Calculated properties

Ru–Ba pair (neutral atoms, isolated), lowest-lying state found, central collision (b = 0), energy in the centre-of-mass frame | scalar-relativistic MP2 (remark: not checked against measurements; far from CCSD(T), as second order isn't enough) | r$_{min}$ at 1 eV: 1.764 Å | r$_{min}$ at 3 eV: 1.716 Å | r$_{min}$ at 10 eV: 1.606 Å
gas-phase bond fission of ScBr$_{2}$(NH$_{2}$) yielding ScBr(NH$_{2}$) + Br | CCSD(T)//ωB97X-D3(BJ) (remark: not checked against measurements) | BDE(0 K): 4.76 eV
IGZO (P2/m, #10), silicon-on-gallium substitution (Si$_{Ga}$), Ga/Zn row ordering, q = +1, point group Cs | PBEsol at r²SCAN's lattice | average Si–O bond length over 4 bonds to the defect Si: 1.682 Å
solid C9H27ClSi4 (SMILES C[Si](C)(C)[Si](Cl)([Si](C)(C)C)[Si](C)(C)C), molecular crystal, space group Pa-3, 8 formula units per primitive cell | rev-vdW-DF2 | ρ: 1.066 g/cc | lattice constant: 15.222 Å
the reaction SiHN(CH3)2* → N(CH3)2* + SiH* on Si-terminated Mo3Si(110) | RPBE//rev-vdW-DF2 | activation energy (E$_{a}$) relative to the adsorbed reactant state: 0.43 eV
tantalum metal (Im-3m, #229), free-standing (110) slab, 1.17 nm thick,, 5 atomic layers thick, [001] transport direction, T = 300 K | r2SCAN (remark: not checked against measurements) | width-normalized ballistic conductance at ΔE$_{F}$ = -0.2 eV: 26.2 G₀/nm | width-normalized ballistic conductance at ΔE$_{F}$ = -0.1 eV: 24.8 G₀/nm | width-normalized ballistic conductance at ΔE$_{F}$ = +0.1 eV: 23.1 G₀/nm | width-normalized ballistic conductance at ΔE$_{F}$ = +0.2 eV: 22.5 G₀/nm
zirconium (P6$_{3}$/mmc, #194), tantalum diffusion by exchange with a vacancy, substitutional on the Zr site, paired with V_Zr | r2SCAN (remark: not checked against measurements) | migration energy in the (001) plane: 1.00 eV | upper bound on the 3D migration barrier: 1.20 eV | energy of the highest solute–vacancy exchange transition state above the lowest-energy solute–vacancy pair: 1.00 eV | solute–vacancy binding energy (positive = attractive): 0.09 eV
a free-standing (010) film of 6 cation layers cut from monoclinic (P21/c) HfO2, with 3 H2O taken up on each face per 26 Å² cell | one-shot HSE06 on r²SCAN+rVV10 orbitals and geometries (remark: the same calculation in r2SCAN+rVV10 missed its lab check) | E$_{surf}$ (mean of both faces, relative to the crystal and free H2O at 0 K): -0.41 J/m² | E$_{ads}$ per H$_{2}$O on the clean slab (negative if exothermic): -1.010 eV